Q: What does one-shot HSE06 on r²SCAN+rVV10 orbitals and geometries give for a free-standing Hf0.5Zr0.5O2 slab (parent phase: tetragonal P42/nmc, orientation: (001), cation layers: 4) (indices based on a 3.6 × 3.6 × 5.2 Å unit cell, layered Hf/Zr ordering, bare surfaces) (remark: not checked against measurements; it may have no barrier to the lower form; only metastable; the k-mesh can miss a band edge)?
A: The electron affinity (from the bulk band edge, mean of both faces) is 2.76 eV.

Task: estimate the rev-vdW-DF2 on r²SCAN+rVV10 geometries result for the reaction Si-F + HCl → Si-Cl + HF of one molecule with one Si-F bond in fluorosilicate glass (SiOF) with 7% F (modelled as Si36F8O68) (at one 1.58 Å bond picked for a low product, with the attacked Si bonded to 1 F and 3 O, and the leaving F to 1 Si) (remark: barely checked against measurements; the glass is a bond-switching model; probably about 0.2 eV too low, to judge by coupled cluster on molecules).
Answer: transition-state energy (relative to the free gas and the empty glass) 1.38 eV and activation barrier (from the molecule's lowest state beside the bond) 1.76 eV

Task: estimate the rev-vdW-DF2 result for one Sn atom filling a single W vacancy 3.1 Å beneath the Si-terminated (112) facet of tetragonal-phase WSi2 (remark: this method missed its lab check on pure metals; metastable, as a structure with a displaced host atom lies lower).
Answer: substitution energy (Sn taken from solid α-Sn, W returned to solid W) 3.67 eV and segregation energy (from the like site 5.1 Å deep, negative if this site is favored) -0.75 eV

Q: What does optB88-vdW//rev-vdW-DF2 give for TiBr4 adsorbed on Si-terminated TiSi2(111) (Strukturbericht C54) (remark: the same calculation in rev-vdW-DF2 missed its lab check on binding energies; some starts fell apart, so it may be short-lived)?
A: The harmonic free energy of adsorption at 10 Pa (200 °C) is 0.33 eV, the harmonic free energy of adsorption at 10 Pa (300 °C) is 0.59 eV and the harmonic free energy of adsorption at 10 Pa (400 °C) is 0.85 eV.

Q: What does harmonic transition-state theory on optB88-vdW//rev-vdW-DF2 give for the reaction Al(CH3CH(CH2)CH3)(iPr-amd)* → Al(iPr-amd)* + CH3CH(CH2)CH3* on Al/Ni-terminated NiAl(110) (iPr-amd: N,N'-diisopropylacetamidinate) (remark: the same calculation in rev-vdW-DF2 missed its lab check on barriers)?
A: The log10 of the forward rate constant in s⁻¹ (200 °C) is 6.2, the log10 of the forward rate constant in s⁻¹ (300 °C) is 7.6, the log10 of the forward rate constant in s⁻¹ (400 °C) is 8.5 and the log10 of the backward rate constant in s⁻¹ (300 °C, per site at unit coverages) is 10.1.

Task: estimate the transition-state theory on r²SCAN+rVV10 result for tetrakis(dimethylamido)titanium adsorbed on a full inhibitor layer of bis(dimethylamino)dimethylsilane (bound by SiMe2(NMe2)2 + H* → SiC4H12N* + C2H7N; 2.0 per nm²), less one molecule per cell, on amorphous TiO2 with 4.1 OH/nm² (10 Pa gas pressure, 1.46 nm² cell) (remark: not checked against measurements; one patch of a glass that a learned potential made; with estimated vibrations).
Answer: log10 of the equilibrium fractional coverage by the intact molecule, ignoring reactions (250 °C) -6.5

Q: What does CCSD(T)//ωB97X-D3(BJ) give for the gas-phase dissociative ionization e⁻ + GeHMeCl2 → GeHMeCl + Cl⁺ + 2 e⁻ (remark: not checked against measurements)?
A: The thermochemical threshold energy at 0 K is 17.11 eV.

Task: estimate the r²SCAN+rVV10 result for the reaction SnH2* → Sn* + H2(g) (elimination from an adsorbed fragment; the group's H leaves with one of its own H atoms) bridging neighbouring atoms of two dimers in one row (Si and Si) on otherwise H-passivated Si(001)-(2 × 1) surface (cell area 2.36 nm²).
Answer: H-H distance at the transition state (a bond that the reaction forms) 1.37 Å, Sn-H distance at the transition state (a bond that the reaction breaks, shorter of two) 1.78 Å, Sn-H distance at the transition state (a bond that the reaction breaks, longer of two) 1.92 Å and lower bound on the transition state's imaginary frequency 1240 cm-1

Q: What does HSE06 (relaxed in HSE06) give for self-trapped holes (a peroxide at charge +2) in amorphous In-Ga-Zn oxide (In:Ga:Zn = 10:1:1) (on atoms within a few Å of an O site at the top of the valence band, originally bonded to Ga at 1.90 Å, Zn at 2.07 Å, In at 2.20 Å, In at 2.27 Å, Fermi level at the conduction band minimum, against the perfect film) (remark: a learned potential made the glass; not checked against measurements, and a related check on crystals missed; one site in one model)?
A: The formation energy (charge +2) is 1.96 eV and the formation energy (charge +1) is 1.36 eV.

Task: estimate the RPBE on rescaled PBEsol geometries result for the [1-10]-oriented step edge on the (110) face of Cu (Fm-3m) (non-reconstructed, one atomic layer in height) (remark: not checked against measurements; not converged with the slab's thickness or the k-mesh; not resolved from the numerical error).
Answer: step-step repulsion coefficient A (in an energy per length of A/w² for terraces of width w) 84 meV Å

Task: estimate the RPBE result for a single Mg adatom on Ni(111).
Answer: distance to the nearest Ni atom (at its lowest site) 2.54 Å, height above the clean surface's outermost atom (at its lowest site) 2.06 Å, Bader charge (at its lowest site) 1.10 e, magnitude of its Hirshfeld spin moment (at its lowest site) 0.03 μB and energy in the hcp hollow less that in the fcc hollow -0.011 eV

Task: estimate the HSE06 on r²SCAN+rVV10 geometries result for the 180° domain wall on the (10-10) plane in wurtzite SiC (zigzag polarity-inversion boundary (IDB*), +2% strain along both axes perpendicular to the polar axis) (remark: not checked against measurements).
Answer: wall energy 436.2 mJ/m² and barrier for the whole wall to move one step 934.7 mJ/m²

Task: estimate the r²SCAN result for an O atom (bonded to 3 In and 1 Ga; 2.83 Å from the defect) at an O vacancy (charge 0; the missing O was bonded to 2 In and 1 Ga; nearest metals Ga at 1.6 Å, In at 1.7 Å, In at 2.5 Å, In at 3.5 Å and In at 3.5 Å) in non-crystalline InGaZnO4 formed by cooling at 270 kelvin per picosecond (remark: not checked against measurements; a learned potential made the glass; with the core hole its sign may differ).
Answer: initial-state O 1s binding-energy shift (relative to its element's mean in the defect-free film) 0.42 eV and initial-state O 1s binding-energy shift (relative to the same atom without the defect) 0.20 eV

Q: What does r²SCAN+rVV10 give for wurtzite AlN with Zn on 12.5% of the cation sites and Zr on 12.5% of the cation sites (stress-free, one quasi-random Al36Zn6Zr6N48 cell)?
A: The mean Born effective charge of Al (perpendicular to c) is 2.62 e, the mean Born effective charge of Al (along c) is 2.76 e, the mean Born effective charge of Zr (perpendicular to c) is 3.87 e, the mean Born effective charge of Zr (along c) is 4.31 e, the mean Born effective charge of Zn (perpendicular to c) is 1.81 e and the mean Born effective charge of Zn (along c) is 1.96 e.

Task: estimate the r²SCAN-D4//ωB97X-D3(BJ) result for dissociative electron ionisation of isolated GeF4(OH2) (products: GeF4, H2O⁺, 2 e⁻) (remark: not checked against measurements).
Answer: thermochemical threshold energy at 0 K 12.71 eV

Task: estimate the rev-vdW-DF2 result for an ordered monolayer of the sulfonic acid C4H10O3S (R-SO3H → RSO3* + H*, R = butyl, H* on a surface anion) on adsorbate-free monoclinic HfO2(-111) surface (molecules packed at 4.58 per nm², 2 to a cell) (remark: this kind of calculation missed its lab check; such changes were mostly too negative).
Answer: change in work function on coating (the step in the vacuum level, with no band bending) -1.13 eV

Task: estimate the CCSD(T)//ωB97X-D3(BJ) result for the gas-phase dissociative ionization e⁻ + SiH3(NEt2) → SiH2(NEt2)⁺ + H + 2 e⁻ (remark: not checked against measurements).
Answer: thermochemical threshold energy at 0 K 9.86 eV

Task: estimate the ωB97X-D3(BJ) result for gaseous SeBr4⁻ (doublet, anion of: selenium tetrabromide).
Answer: zero-point energy 0.078 eV, lowest harmonic wavenumber 14 cm-1 and highest harmonic wavenumber 219 cm-1

Q: What does HSE give for monoclinic P21/c HfO2 with 3.12% cation-site Co doping and 1.56% of O sites vacant for charge compensation (relaxed lattice parameters and positions (zero stress), one Hf31CoO63 SQS, no configurational averaging) (remark: not checked against measurements)?
A: The shortest edge of the pseudocubic cell is 5.131 Å, the middle edge of the pseudocubic cell is 5.167 Å and the longest edge of the pseudocubic cell is 5.301 Å.

Task: estimate the r²SCAN+rVV10 result for Pbcn-phase Hf0.5Zr0.5O2 with Mn substituting 3.12% of the cations, compensated by O vacancies at 1.56% of O sites (relaxed lattice parameters and positions (zero stress), one Zr16Hf15MnO63 SQS, no configurational averaging).
Answer: mean Bader charge of Mn 1.50 e, mean Bader charge of Hf 2.73 e, mean Bader charge of Zr 2.70 e and mean Bader charge of O -1.36 e

Task: estimate the DD-PBE0 result for an O vacancy in amorphous Ga2O3 (Fermi level at the conduction band minimum, against ½O2) (remark: a learned potential made the glass; not checked against measurements).
Answer: standard deviation over samples of the lowest formation energy plus long-range migration barrier (charge +2) 0.31 eV

Task: estimate the TASK result for an O vacancy near the interface of amorphous SiO2 on amorphous InGaZnO4 (5.6 Å into the amorphous SiO2 from interface 2, at a site bonded to 2 Si) (remark: one site in one model; one charge is only metastable; not converged with the cell's size; the same calculation in HSE06 missed its lab check).
Answer: transition level above valence band of amorphous InGaZnO4 (+2/+1) 2.84 eV

Q: What does HSE give for Ca2MgPt2 (Immm) (r²SCAN geometry, a < b < c setting)?
A: The ballistic conductance per area (across the (111) plane) is 0.534 ×10¹⁵ S/m².

Task: estimate the HSE06 on r²SCAN+rVV10 geometries result for w-AlN with 25% La on the cation sublattice, ordered as complete columns parallel to c (lowest unconstrained ferroelectric switching pathway identified for 48 f.u., Al36La12N48 supercell, zero external stress).
Answer: calculated band gap (at the transition state) 3.01 eV